H-covered Si(001)-2×1, strained by −3.0% in its plane, neutral Ge atom on Si's site, 2.22 nm² cell
functional: HSE06-D3(BJ)//r2SCAN+rVV10
remark: r2SCAN+rVV10 missed its lab check
E_seg(9→1), top layer, negative = favourable: 0.07 eV
E_seg, 9th → 2nd layer (negative if favorable): -0.01 eV
E(layer 3, between dimer rows) − E(layer 9): -0.02 eV
energy of the atom in the third layer under a dimer row relative to the ninth layer: 0.02 eV
layer-9-to-layer-4 segregation energy, inter-row position, negative values favour segregation: -0.03 eV
energy of the atom in the fourth layer under a dimer row relative to the ninth layer: 0.04 eV

H-covered Ge(001)-2×1, neutral P atom on Ge's site, 1.28 nm² cell
functional: rev-vdW-DF2//r2SCAN+rVV10
remark: r2SCAN+rVV10 missed its lab check
E_seg(9→1), top layer, negative = favourable: -0.21 eV
E_seg, 9th → 2nd layer (negative if favorable): -0.21 eV
E(layer 3, between dimer rows) − E(layer 9): 0.11 eV
energy of the atom in the third layer under a dimer row relative to the ninth layer: -0.26 eV
layer-9-to-layer-4 segregation energy, inter-row position, negative values favour segregation: 0.03 eV
energy of the atom in the fourth layer under a dimer row relative to the ninth layer: -0.16 eV